Computed values

| Crystal | Symmetry | System | Functional | Remark | Result |
|---|---|---|---|---|---|
| hawleyite (cadmium sulphide) | - | -1% [001] uniaxial strain | LAK | - | E_strain 0.197 meV/atom; uniaxial stress σ (positive in tension) -0.210 GPa |
| Ga3AlN4 | P-43m | +0.8% biaxial strain in the (001) plane | MS-B86bl | - | E_strain 0.802 meV/atom; mean in-plane stress (negative in compression) 1.759 GPa |
| CaNb2O6 (calcium metaniobate) | C2/m | -0.5% biaxial strain parallel to (001) | vdW-DF | - | E_strain 0.426 meV/atom; mean in-plane stress (negative in compression) -0.945 GPa |
| Ga2Al4PNAs4 | Cm | shear strain of +3% between the [001] and [010] directions | PBEsol | - | E_strain 2.798 meV/atom; stress in shear 1.503 GPa |
| ordered ZnSe0.8Te0.2 | I-4m2 | -2% biaxial strain parallel to (100) | r²SCAN+D4 | - | E_strain 7.101 meV/atom; mean in-plane stress (negative in compression) -2.438 GPa |
| GaAl2PSb2 | P3m1 | +3.6% biaxial strain parallel to (0001) | PET-OMAD-S (machine-learned potential) | - | E_strain 22.57 meV/atom; mean in-plane stress (negative in compression) 3.667 GPa |
| Ag2CdSiS4 | Pmn21 | +2.4% biaxial strain in the (010) plane, other dimensions held | r²SCAN+D3(BJ)+SOC | - | E_strain 10.35 meV/atom; mean in-plane stress (negative in compression) 3.039 GPa |
| hcp gold | - | -1% [11-20] uniaxial strain | r²SCAN+D3(BJ) | doubtful: the k-mesh, or the interpolation on it, may be too coarse | E_strain 0.898 meV/atom; uniaxial stress σ (positive in tension) -1.778 GPa |
| W3MoS2Se6 | P3m1 | -0.75% biaxial strain in the (0001) plane | GFN1-xTB (tight binding) | doubtful: it relaxed to a cell whose proportions differ from the given one's by over 8% | E_strain 1.306 meV/atom; mean in-plane stress (negative in compression) -1.535 GPa |
| ordered Hg0.25Cd0.75O | Pmmm | uniaxially strained by +3% along [010], zero transverse strain | PET-OMat-S (machine-learned potential) | - | E_strain 5.820 meV/atom; uniaxial stress σ (positive in tension) 4.145 GPa |
| pyrite-type SiN2 | - | +0.5% [110] uniaxial strain | r2SCAN | - | E_strain 0.472 meV/atom; uniaxial stress σ (positive in tension) 4.130 GPa |
| rutile HfO2 | P42/mnm | +1% biaxial strain in the (001) plane | PET-OMat-S (machine-learned potential) | - | E_strain 2.818 meV/atom; mean in-plane stress (negative in compression) 3.503 GPa |